First-principles data

TiSSe [P3m1], on the lattice of HfSSe; rev-vdW-DF2; single-crystal elastic constant C33: 13.23 GPa; single-crystal elastic constant C44: 8.12 GPa; VRH Poisson's ratio: 0.107
Hg₅S₄Se [I4̄m2]; PET-MAD-S 1.6 (machine-learned potential); single-crystal elastic constant C44: 19.51 GPa; VRH Poisson's ratio: 0.391; polycrystalline longitudinal sound velocity: 3.032 km/s; v_t (polycrystal): 1.285 km/s; Debye temperature (elastic): 144.4 K